PtRhMo₂ (P4/mmm) | PET-OMAD-S (machine-learned potential) | Voigt–Reuss–Hill shear modulus: 157.3 GPa | polycrystalline Young's modulus (Hill): 395.6 GPa | elastic stiffness constant C11: 406.2 GPa | elastic stiffness constant C12: 232.1 GPa | elastic stiffness constant C13: 177.8 GPa | elastic stiffness constant C33: 463.9 GPa
Bi₂BeK₃Cs (R3m) | r²SCAN | average electron effective mass: 0.24 m_e
BiInCu (P6₃mc) | PBEsol | average volume per atom: 23.2 Å^3/atom
NbW (Cmmm), at 5 GPa | HSE06 | average volume per atom: 16.3 Å^3/atom
TaS₂ (R3̄m) | r2SCAN+D3(BJ) | DOS within ~0.2 eV of EF: 0.505 states/eV per atom | mean Fermi velocity ⟨vF⟩: 5.301 10⁵ m/s
CuPt₂Ta (I4/mmm) | LDA | average volume per atom: 14.2 Å^3/atom
Ca₂SrSSe₂ (Immm), -3.6% (001) biaxial strain | PET-MAD-S 1.6 (machine-learned potential) | average volume per atom: 25.4 Å^3/atom
Ag₅Au₂ (C2/m) | r²SCAN | DOS within ~0.2 eV of EF: 0.247 states/eV per atom
PoGa2S4 (I4/m) | PBEsol | static dielectric constant κ: 13.5
InScSr (P4/nmm) | PET-OMAD-S (machine-learned potential) | minimum optical phonon frequency ω_min at the Γ point (imaginary modes negative): 79.13 cm⁻¹
RbCO₃ (R3̄c) | LDA (remark: doubtful: the average over energy may be far from the value at the Fermi level itself, and can even change the other way) | DOS within ~0.2 eV of EF: 1.099 states/eV per atom
LuSc2InN4 (P4/mmm) | PBEsol | bulk modulus B: 195 GPa